Simulation summary

[PET-OMAD-S (machine-learned potential)] Sr6CN2Te [P4/mmm, No. 123]: formation energy = -0.42 eV per atom
[DFT (PBE)] Ti3MoSi4 [Pm, No. 6]: formation energy = -0.64 eV per atom
[SevenNet-l3i5 (machine-learned potential)] NbSbCl [R3m, No. 160] (remark: doubtful: it includes the strain energy of another functional's geometry): formation energy = -0.59 eV per atom
[SevenNet-l3i5 (machine-learned potential)] MnCoTe2 [Pmma, No. 51]: formation energy = -0.02 eV per atom
[PBE+rVV10L] ordered Zr0.5Ti0.5Si2 [F222, No. 22] (remark: doubtful: it includes the strain energy of another functional's geometry): formation energy = -0.56 eV per atom
[DFT (PBE)] Sr2BiVO6 [I4/m]: formation energy = -2.25 eV per atom
[DFT (PBEsol)] ordered Sn1.5Ge1.5As4 [R-3m, No. 166] (remark: doubtful: it includes the strain energy of another functional's geometry): formation energy = 0.19 eV per atom
[DFT (PBEsol)] RuPtCu2Al8 [C222, No. 21] (remark: doubtful: it includes the strain energy of another functional's geometry): formation energy = -0.37 eV per atom
[PET-OMat-S (machine-learned potential)] CoFe [C2/m, No. 12]: formation energy = -0.02 eV per atom
[PBE+U] Sm2CoNiO6 [P2_1/c, No. 14]: formation energy = -2.58 eV per atom
[DFT (PBEsol)] HfTiTa2Si8 [Pm, No. 6] (remark: doubtful: it includes the strain energy of another functional's geometry): formation energy = -0.51 eV per atom
[DFT (PBEsol)] CsNaNiF6 [F-43m, No. 216]: formation energy = -2.14 eV per atom
[DFT-LDA] MoTaS2Se2 [P3m1]: formation energy = -0.96 eV per atom
[rev-vdW-DF2] TaReS3Te [P3m1]: formation energy = -0.67 eV per atom
[DFT-LDA] La2Pt2GaAs [Imm2, No. 44] (remark: doubtful: it includes the strain energy of another functional's geometry): formation energy = -1.13 eV per atom
[DFT (PBEsol)] SrAu2As2 [P4/nmm, No. 129] (remark: doubtful: it includes the strain energy of another functional's geometry): formation energy = -0.51 eV per atom
[rev-vdW-DF2] Sr3Zr2O7 [I4/mmm, No. 139] (remark: doubtful: it includes the strain energy of another functional's geometry): formation energy = -3.42 eV per atom
[PET-MAD-S 1.6 (machine-learned potential)] ordered BaCl0.4Br1.6 [P4/n, No. 85]: formation energy = -2.75 eV per atom
[r2SCAN meta-GGA] EuPd2Sn2 [P4/nmm] (remark: doubtful: it includes the strain energy of another functional's geometry): formation energy = -0.78 eV per atom
[DFT (PBE)] SrTi2SnO6 [P4/mmm] (remark: doubtful: it includes the strain energy of another functional's geometry): formation energy = -2.66 eV per atom
[DFT (PBEsol)] BaSr2Ti3O9 [P-3m1, No. 164]: formation energy = -3.21 eV per atom
[PW91] TiSnS3Se [P3m1] (remark: doubtful: it includes the strain energy of another functional's geometry): formation energy = -0.69 eV per atom
[PET-MAD-S 1.6 (machine-learned potential)] YGa2N3 [P-3m1, No. 164]: formation energy = -0.70 eV per atom
[DFT (PBE)] TaTi3Si2Ge2 [Pmmm]: formation energy = -0.39 eV per atom